According to ωB97X-D3(BJ), gaseous Pt(CO)3(py) (name: tricarbonyl(pyridine)platinum) has a vibrational zero-point energy of 3.105 eV.

At the DFT (r2SCAN) level, a Ga atom (with a share of the trapped electrons; neighbours O at 1.91 and 1.93 Å; nearest metal Zn at 2.57 Å; 2.3 Å from the defect) at an O vacancy holding one H (charge -1; as H on metal; the missing O was bonded to 1 Ga and 3 Zn; nearest metals Zn at 1.8 Å, Zn at 1.9 Å, Ga at 2.3 Å, Zn at 2.4 Å and Zn at 3.3 Å) in amorphous gallium-zinc oxide (1:2 Ga:Zn) (remark: a learned potential made the glass; metals trap two of the electrons, and in HSE06 such forms are almost never as stable as charge +1; includes a lasting rearrangement of the glass) shows a number of s electrons gained within the atom's sphere on introducing the defect of 0.21.

At the rev-vdW-DF2 level, the reaction CH₃OH* → CH₂OH* + H* on Rh(211) precovered with 1.7 hfac per nm² (1.78 nm² cell, hfac: hexafluoroacetylacetonate) (remark: not checked against measurements; the layer has a lower arrangement that the search missed; the search may have missed a lower arrangement of the layer) shows a reaction energy with each species adsorbed separately of -0.08 eV.

According to DFT (r2SCAN), a Zn atom (neighbours O at 1.95, 1.97, 2.08 and 2.11 Å; nearest metal Zn at 2.77 Å; 2.52 Å from the defect) at an O vacancy holding one H (charge 0; as H on metal; the missing O was bonded to 1 Ga and 3 Zn; nearest metals Zn at 1.5 Å, Ga at 2.0 Å, Zn at 2.5 Å, Ga at 3.1 Å and Zn at 3.1 Å) in a-In–Ga–Zn–O with cation ratio In:Ga:Zn = 1:3:6 (remark: a learned potential made the glass; this form is never the stable one in HSE06) has an integrated s spin density within the atom's PAW sphere of 0.002 electrons, a p-projected spin density integrated over the atomic PAW sphere of 0.004 electrons and a local d spin magnetization in the PAW sphere of 0.004 electrons.

At the r2SCAN ΔSCF on r2SCAN+rVV10 geometries level, an O atom (in CO; bonded to C) of the adsorbed product of the step Ni(CO)4 → Ni(CO)3* + CO* on bare Pt(111) (coverage 0.94 per nm²) (remark: not checked against measurements; the program warned about the relaxation's electronic state; the product may have lower forms) shows a BE(O 1s) + Φ(adsorbate-free surface) − BE(O 1s, O bonded to C in Ni(CO)₄ gas) of -4.14 eV, an O 1s BE shift, initial-state part (adsorbate-free surface WF added, reference: O bonded to C in gas-phase Ni(CO)₄) of -0.79 eV and an O 1s BE shift due to final-state effects, referenced to O bound to C in Ni(CO)₄ vapor (WF of the adsorbate-free surface added to the BE) of -3.35 eV.

According to DFT (r2SCAN), an O atom (bonded to 4 Zn at 1.94 to 2.06 Å) (the lower in coupling of 2 such) in amorphous gallium-zinc oxide (1:5 Ga:Zn) (pristine structure from quench run 4) (remark: such values missed their lab check; a learned potential made the glass; the sign means little, as η is near 1) has a C_Q(¹⁷O) of -2.93 MHz and an electric-field-gradient (EFG) asymmetry η of 0.95.

At the DFT (r2SCAN) level, B on C's site next to S on C's site in C (space group Fd-3m) (charge +1) (remark: such values missed their lab check; one k-point can split like atoms by about 0.3 eV) shows an initial-state C 1s core-level shift (CLS) in binding energy vs. pristine bulk, mean over 3 atoms 1.9 Å from the defect centre of -0.18 eV, an initial-state C 1s core-level shift (CLS) in binding energy vs. pristine bulk, mean over 3 atoms 2.2 Å from the defect centre of 1.95 eV, an initial-state C 1s core-level shift (CLS) in binding energy vs. pristine bulk, mean over 5 atoms 2.6 Å from the defect centre of 0.68 eV, an initial-state C 1s core-level shift (CLS) in binding energy vs. pristine bulk, mean over 2 atoms 2.7 Å from the defect centre of 1.19 eV, an initial-state C 1s core-level shift (CLS) in binding energy vs. pristine bulk, mean over 3 atoms 3.1 Å from the defect centre of 0.45 eV and an initial-state C 1s core-level shift (CLS) in binding energy vs. pristine bulk, mean over 3 atoms 3.3 Å from the defect centre of 1.23 eV.

At the HSE06-D3(BJ) on r2SCAN+rVV10 geometries level, an antiparallel MgCl₂/ZrS₂ heterobilayer (MgCl₂ on top) in AbC CbA stacking (site letters run upward, cations lowercase and anions uppercase, layers constrained to equal in-plane lattice constants) (remark: not checked against measurements; sensitive to the layer spacing, which this method didn't relax) shows a total energy relative to the AbC AcB stacking of 77.55 meV per unit cell.